First-principles data

Formula & Space group & Functional & Elastic constant (C11) [GPa] & Elastic constant (C12) [GPa] & Elastic constant (C13) [GPa] & Elastic constant (C33) [GPa] & Elastic constant (C44) [GPa] & Elastic constant (C66) [GPa] \\
\hline
strontium calcium palladium arsenide SrCaPd5As2 & No. 123 & r2SCAN & 107 & 1.4 & 50.8 & 92.7 & 39.2 & 15.3 \\